DFT-LDA predicts that the (0001) facet of omega-Hf (thickness t = 13.1 Å) has a γ_surf of 1.94 J/m2.
PBE+D3(BJ) gives a neutral Hf vacancy (next to 3 Se and 3 Te) in Hf2SeTe3 (P3m1) (24-atom cell) a DOS within ~0.4 eV of EF of 0.357 states/eV per atom.
DFT (PBE) gives hexagonal MoSiC2 (P6_3mc) a unit-cell edge length a of 3.114 Å, a c lattice constant of 11.19 Å, a theoretical density of 5.234 g/cm³, a mean nearest-neighbor separation of 1.940 Å and a shortest interatomic distance of 1.886 Å.
DFT (PBEsol) predicts that tetragonal NiRu (P4/mmm) has a unit-cell edge length a of 2.557 Å, a c lattice constant of 3.641 Å, a theoretical density of 11.14 g/cm³, a mean nearest-neighbor separation of 2.557 Å and a shortest interatomic distance of 2.557 Å.
In experiments on ZnTe (F-43m), the surface energy is 0.56 J/m² ((110) face, fracture energy, fracture experiments). DFT (PBE) predicts that the (11-20) surface of wurtzite ZnTe (P63mc) (6.5 Å film) has a γ_surf of 0.22 J/m2.
DFT (PBEsol) predicts that hexagonal MoN (P6_3/mmc) has a unit-cell edge length a of 2.829 Å and a c lattice constant of 11.30 Å.
PBEsol+D3 gives the point defect Bi_Se (next to 2 Cd and 2 Hg) in orthorhombic ordered Mg0.25Cd0.25Hg0.5Se (Pmm2) (1 out of 16) a theoretical occupied-unoccupied gap of 0.000 eV.
DFT (PBEsol) predicts that the (001) facet of cubic LuN (Fm-3m) (thickness t = 14.1 Å) has a γ_surf of 1.32 J/m2.